Calculated properties

Compound & Symmetry & Case & Method & Result \\
\hline
AgAlO$_4$Zn$_2$ & I$\bar{4}$2m, #121 & - & DFT (r2SCAN) & average electron effective mass 0.27 m_0 \\
Ba2AsP7 & P1 & - & SOGGA11-X & calculated minimum direct energy gap 3.135 eV \\
Hf$_3$MnO & Pm$\bar{3}$m, #221 & - & PBEsol+DMFT & maximum long-time d-shell magnetic moment in the paramagnetic phase 3.321 Bohr magnetons; largest equal-time local magnetic moment of any d shell 3.543 Bohr magnetons \\
CuPtTi$_4$ & P4/mmm, #123 & - & DFT (r2SCAN) & volume per atom 15.6 Å3/atom \\
HgIn$_4$P$_4$Se & R3m, #160 & - & MACE-MPA-0 (machine-learned potential) & minimum optical phonon frequency ω$_{min}$ at the Γ point (imaginary modes negative) 21.62 cm-1 \\
CdSe$_2$Te$_2$Zn$_3$ & Cm, #8 & (001) in-plane biaxial strain of +3.6%, no out-of-plane cell relaxation & DFT-PBEsol & strain energy E$_s$ 23.51 meV atom⁻¹; avg. in-plane stress (+ = tension) 3.650 GPa \\
TaAu3 & P-6m2 & - & optB88-vdW & DOS within ~0.2 eV of E$_F$ 0.449 states/eV per atom; average v$_F$ 6.253 10⁵ m/s \\
Mo$_5$Ta & Cmmm, #65 & external pressure of 5 GPa & r2SCAN+D3(BJ)-ATM & volume per atom 15.6 Å3/atom \\
WMoRhPt & Pmmm & - & PET-OMAD-S (machine-learned potential) & volume per atom 14.6 Å3/atom \\
Al$_2$LiSc$_3$ & P4/mmm, #123 & - & DFT (r2SCAN) & a-axis lattice constant 3.335 Å; lattice parameter c 10.77 Å; crystallographic density D$_x$ 2.714 g/cm^3; average nearest-neighbor distance 2.930 Å \\
GePdSiTa & Pmn2$_1$, #31 & - & hybrid DFT (HSE06) & calculated bandgap 0.00 eV \\
BrF$_4$Na$_5$ & I4/m, #87 & - & DFT (r2SCAN) & ΔE$_f$ -2.62 eV/atom \\